Within r2SCAN+rVV10, a perovskite cell of 4 SrTiO3 units with co-substitution of 1 Sr by La and 1 Ti by Al (lowest arrangement found, (110) film at -2% biaxial strain, space group Pm) (remark: not checked against measurements; for one orientation of the dopants; its symmetry isn't settled) is found to have an elastic strain energy relative to the stress-free state of 69.2 meV per formula unit and an average in-plane stress (tensile positive) of -8.5 GPa.
Within RPBE//rev-vdW-DF2, Al–ligand bond cleavage in adsorbed Al(CH3CH(CH2)CH3)3I yielding surface-bound Al(CH3CH(CH2)CH3)2I and CH3CH(CH2)CH3 fragments on Al-terminated Al3Ti(110) is found to have an activation energy from the adsorbed reactant of 1.32 eV.